Calculated properties

An In atom (neighbours O at 2.03, 2.08, 2.09 and 2.10 Å; nearest metal In at 3.13 Å; 2.41 Å from the defect) at an O vacancy (charge +2; the missing O was bonded to 4 In; nearest metals In at 2.2 Å, In at 2.4 Å, In at 2.5 Å, In at 2.7 Å and In at 3.6 Å) in amorphous indium gallium zinc oxide with an atomic ratio of In:Ga:Zn = 4:1:1 was studied in r2SCAN ΔSCF (remark: not checked against measurements; a learned potential made the glass; without the cell's charged background, about 0.2 eV higher per unit of positive charge), where its XPS chemical shift ΔEb of the In 3d level relative to its mean in the defect-free film equals 0.77 eV.